Simulation summary

AgGa2Se4 (silver gallium selenide) (space group I-4), Zn_Ga center (site 2 of 2), 1 in 10; HSE06 (remark: doubtful: it relaxed to a cell whose proportions differ from the given one's by over 8%); substitution energy 1.18 eV
Mg-Pt-Cu compound MgPtCu4 (space group F-43m), neutral V_Pt center, 24-atom cell; r2SCAN+SOC; density of states within about 0.4 eV of the Fermi level 0.356 states/eV per atom
CdSn2Te3 (cadmium tin telluride) (space group I4/mmm); r2SCAN+SOC; theoretical band gap 0.00 eV
HfZrTi2Si8 (hafnium zirconium titanium silicide) (space group Pm), neutral V_Si center (site 6 of 8), 24-atom cell, from the pure elements; SevenNet-0 (machine-learned potential); defect formation energy 0.96 eV
Ta5W2VC8 (tantalum tungsten vanadium carbide) (space group Cm), neutral v_Ta center (site 1 of 5), 48-atom cell; r2SCAN+SOC; density of states within about 0.4 eV of the Fermi level 0.323 states/eV per atom
MgZnTe2 (magnesium zinc telluride) (space group Pna2_1), (010) slab, 8.9 Å film; PBEsol+D3(BJ); theoretical smallest direct gap 2.611 eV
La2ZrO5 (lanthanum zirconium oxide) (space group Cmcm), Ca_La center, 1 in 8; PBEsol; substitution energy 3.46 eV
AgHg2GaSe4 (space group Ama2); r2SCAN; theoretical band gap 0.00 eV
Ta-W compound TaW3, film with its surfaces parallel to the (010) planes, about 9 Å thick ({110} on the underlying cubic axes), with Nb for the outermost Ta; r2SCAN; work function 4.65 eV
Ba3Cu2O5 (barium copper oxide), film with its surfaces parallel to the (010) planes, about 8 Å thick (on the ordered crystal's own axes); r2SCAN; work function 3.25 eV
TiSTe (space group P2/m); HSE06+D3(BJ); density of states within about 0.4 eV of the Fermi level 0.198 states/eV per atom
CaCO3(001) (space group P-1), 6.2 Å film; HSE06; theoretical band gap 6.05 eV
K5H3F2(110) (space group C2/m), 14.6 Å film; PBEsol+D3 (remark: doubtful); theoretical smallest direct gap 3.344 eV
HfZrCr4 (space group F-43m), Ti substituting for Hf, 1 in 4; r2SCAN; substitution energy 0.07 eV
In3BiTe4 (indium bismuth telluride) (space group Pmmn); rMS-RPBEl; density of states within about 0.4 eV of the Fermi level 0.462 states/eV per atom
Ti-Fe-Ru-Al compound Ti2FeRuAl4 (space group P-4m2); WC (remark: doubtful: it includes the strain energy of another functional's geometry); energy of mixing from TiRuAl2 and TiFeAl2 in the F-43m structure 3.520 meV/atom